According to MACE-MPA-0 (machine-learned potential), PdCoSi4 (R-3m) has an E_form of -0.3 eV per atom.
At the LDA level, CrSn12 (Im-3) (remark: doubtful: it includes the strain energy of another functional's geometry) shows an E_form of 0.1 eV per atom.
At the rev-vdW-DF2 level, ZrTi3SSe7 (Cm) shows an E_form of -1.2 eV per atom.
At the MACE-MPA-0 (machine-learned potential) level, CdZn2STe2 (C222) shows an E_form of -0.4 eV per atom.
According to LAK, Ag2CuSbTe4 (I-4) (remark: doubtful: it includes the strain energy of another functional's geometry) has an E_form of -0.1 eV per atom.
At the SevenNet-l3i5 (machine-learned potential) level, Zr8C4S (P-4m2) shows an E_form of -0.8 eV per atom.
According to r2SCAN+D3(BJ), NbW3S3Se5 (P3m1) has an E_form of -0.8 eV per atom.
At the SCAN level, Y3Au2Cd3 (P-62m) (remark: doubtful: it includes the strain energy of another functional's geometry) shows an E_form of -0.8 eV per atom.
At the LDA level, Sc3AuGa3Ge2 (P-62m) shows an E_form of -0.7 eV per atom.
At the GGA-PBEsol level, ordered Ba0.5Sr0.5O2 (C2/m) shows an E_form of -2.0 eV per atom.
According to LDA, Ni5Cu4Ge2Sb (P3m1) (remark: doubtful: it includes the strain energy of another functional's geometry) has an E_form of -0.1 eV per atom.
At the TM level, iron monostannide (P6/mmm) (remark: doubtful: it includes the strain energy of another functional's geometry) shows an E_form of -0.1 eV per atom.
According to rVV10, ordered HfS0.5Se1.5 (Fmm2) has an E_form of -1.0 eV per atom.
At the MACE-MPA-0 (machine-learned potential) level, Ni2PtCu4Al3 (P3m1) shows an E_form of -0.2 eV per atom.
According to r2SCAN+D3(BJ), NbSn2Te6 (C2/m) has an E_form of -0.2 eV per atom.
According to LDA, AuCuBr6 (R-3) has an E_form of -0.4 eV per atom.
At the r2SCAN+SOC level, SrAuBi (R3m) (remark: doubtful: it includes the strain energy of another functional's geometry) shows an E_form of -0.8 eV per atom.
According to LDA, Tl2PdF3I (Amm2) (remark: doubtful: it includes the strain energy of another functional's geometry) has an E_form of -1.3 eV per atom.
At the rev-vdW-DF2 level, VHf2Pt2S10 (P-3m1) shows an E_form of -1.1 eV per atom.
At the GGA-PBEsol level, VIrCoGe (P4mm) shows an E_form of -0.2 eV per atom.
According to r²SCAN, Al7PSb6 (I-4m2) has an E_form of -0.3 eV per atom.
According to rVV10, C20H8Cl2Mn2O8S2 (P-1) has an E_form of -0.5 eV per atom.
At the PET-OMat-S (machine-learned potential) level, MgAg4As2 (R-3m) shows an E_form of 0.0 eV per atom.
At the TM level, NbSn2 (Fddd) (remark: doubtful: it includes the strain energy of another functional's geometry) shows an E_form of -0.3 eV per atom.
At the OFR2 level, antimony selenide bromide (P3m1) (remark: doubtful: it includes the strain energy of another functional's geometry) shows an E_form of -0.5 eV per atom.
According to GGA-PBEsol, CaCuAl4Ge2 (R-3m) has an E_form of -0.3 eV per atom.
According to MACE-MPA-0+D3(BJ) (machine-learned potential), PbH4 (I-43m) has an E_form of 0.4 eV per atom.
At the WC level, Ta2MoO8 (Cmm2) (remark: doubtful: it includes the strain energy of another functional's geometry) shows an E_form of -2.5 eV per atom.
At the r²SCAN level, BaPAs (P21/m) shows an E_form of -0.9 eV per atom.
According to PET-OMat-S (machine-learned potential), Ag2Co5Cu (Cmmm) has an E_form of 0.3 eV per atom.
At the GGA-PBEsol level, Cr2Nb2C3 (C2/m) shows an E_form of -0.5 eV per atom.
According to HSE, Pd2Ni2GeTa (P4mm) (remark: doubtful: it includes the strain energy of another functional's geometry) has an E_form of -0.3 eV per atom.